TiIr2 in Cmcm by DFT-PBEsol -> D(E) averaged from about 0.2 eV below to about 0.2 eV above E_F 1.024 states/eV per atom
Pd7Cu in No. 225 by RPA@PBEsol (remark: doubtful: it includes the strain energy of another functional's geometry) -> formation energy from the elements -0.06 eV/atom
CoNi4Cu3 in P2/m by DFT-PBEsol -> D(E) averaged from about 0.2 eV below to about 0.2 eV above E_F 1.128 states/eV per atom, spin polarisation near the Fermi level -59.66 %, max. atomic spin moment m_s 1.739 μ_B
Zn2HgSe2Te in No. 8 by DFT-r2SCAN -> formation energy from the elements -0.56 eV/atom
Mg2SnTe4 in No. 121 by SevenNet-l3i5+D3(BJ) (machine-learned potential) (remark: doubtful: it relaxed to a cell whose proportions differ from the given one's by over 8%) -> single-crystal elastic constant C44 17.92 GPa, Poisson's ratio (Voigt–Reuss–Hill average) 0.268, polycrystalline longitudinal sound velocity 2.465 km s⁻¹, polycrystalline shear wave velocity 1.387 km s⁻¹, elastic Debye temperature θ_D 142.9 K
Ta3Nb3Pt2 in No. 25 by DFT-PBEsol -> formation energy from the elements -0.43 eV/atom
Pb2Sc2O5 in No. 55, 6 GPa by OFR2 -> volume per atom 13.9 Å3/atom
FeS2I in No. 12, (001) in-plane biaxial strain of +1.5% by DFT-HSE06 -> net magnetization 0.00 μB per atom
LaRuAl in C2/m by DFT-r2SCAN -> elastic Debye temperature θ_D 263.9 K
LaAg4In in No. 65 by WC (remark: doubtful: it includes the strain energy of another functional's geometry) -> formation energy from the elements -0.23 eV/atom
ScB2N3 in Amm2 by HLE16 -> conduction-band effective mass 1.14 mₑ
CdCl3 in No. 5 by DFT-PBEsol -> density 3.076 g/cc, average nearest-neighbor distance ⟨d_NN⟩ 2.390 Å, unit cell dimension a 11.52 Å, b lattice parameter 6.205 Å, unit-cell edge length c 7.916 Å, conventional unit cell angle β 123.4 °
MnNi5 in P-62m, -0.75% biaxial strain in the (0001) plane by MEAM (force field) -> E_strain 1.563 meV per atom, average in-plane stress (σ_xx + σ_yy)/2 (tensile > 0) -3.033 GPa
Sc6Ru3Pd2 in No. 71 by DFT-PBEsol -> formation energy from the elements -0.62 eV/atom
In2Al3P5 in No. 160, (0001) in-plane biaxial strain of -1% by DFT-PBEsol -> orientationally averaged effective hole mass (harmonic average) 0.306 mₑ, E_strain 2.358 meV per atom, average in-plane stress (σ_xx + σ_yy)/2 (tensile > 0) -1.685 GPa
Ca4Ti3O10 in No. 139, 5 GPa by DFT-HSE06 -> ΔV/V_0 -2.651 %
SrLa2ZrO6 in R-3 by LAK -> calculated E_g 4.59 eV
Sr3Ta2TiO9 in No. 164, -2.4% [11-20] uniaxial strain, lateral dimensions fixed by r²SCAN+D3(BJ) -> D(E) averaged from about 0.4 eV below to about 0.4 eV above E_F 0.217 states/eV per atom, E_strain 7.659 meV per atom, applied uniaxial stress (σ > 0 for tension) -8.331 GPa
Cu2MnHfS4 in I-42m, -1% biaxial strain in the (010) plane by LC-ωPBE -> max. atomic spin moment m_s 4.463 μ_B
WFe2Ni in No. 123 by r²SCAN-L -> volume per atom 11.9 Å3/atom
NbIrCo in No. 194 by HSE12 -> D(E) averaged from about 0.2 eV below to about 0.2 eV above E_F 0.434 states/eV per atom, isotropic shear modulus μ (Hill approximation) 152.8 GPa, E_Hill 393.5 GPa, single-crystal elastic constant C11 539.6 GPa, single-crystal elastic constant C12 247.2 GPa, single-crystal elastic constant C13 160.2 GPa
La3Cu in No. 62, (001) in-plane biaxial strain of -0.75% by DFT-r2SCAN -> unit cell dimension a 7.095 Å, b lattice parameter 10.40 Å, unit-cell edge length c 6.776 Å, density 6.378 g/cc, average nearest-neighbor distance ⟨d_NN⟩ 2.976 Å, shortest Cu–X distance (X in the first shell) 2.960 Å
PbBiSbB2O7 in No. 146, using the BaBiSbB2O7 cell parameters by RS-DDH -> calculated E_g 3.58 eV
uranium diantimonide in No. 129, uniaxial [100] strain of +1.5% by WC -> net magnetization 0.00 μB per atom
VCoSi in Pnma, +2% biaxial strain in the (010) plane by MACE-MPA-0 (machine-learned potential) -> E_strain 5.583 meV per atom, average in-plane stress (σ_xx + σ_yy)/2 (tensile > 0) 3.370 GPa
NiPdAuZn3 in No. 139, (110) in-plane biaxial strain of -0.75% by DFT-r2SCAN -> volume per atom 13.6 Å3/atom
Sn2SSe, free-standing 2D crystal, biaxially strained in plane by +1.5% by PBE0@PBE -> calculated E_g (direct) 1.981 eV
magnesium aluminate spinel in No. 227, (110) in-plane biaxial strain of -1.5% by MACE-MPA-0 (machine-learned potential) -> E_strain 5.348 meV per atom, average in-plane stress (σ_xx + σ_yy)/2 (tensile > 0) -5.953 GPa
cobalt metastannate in No. 148 by HSEsol -> calculated E_g 2.54 eV
CrMoRu6 in No. 187, uniaxial [11-20] strain of +1% by DFT-HSE06 (remark: doubtful: the cell isn't fully relaxed) -> D(E) averaged from about 0.2 eV below to about 0.2 eV above E_F 0.831 states/eV per atom, E_strain 0.994 meV per atom, applied uniaxial stress (σ > 0 for tension) 3.534 GPa
RuCo2Ni2Si10 in No. 160 by DFT-HSE06 -> calculated E_g 0.00 eV
Al5GaN5As in P1, -1.2% biaxial strain in the (001) plane by DFT-PBEsol -> volume per atom 12.0 Å3/atom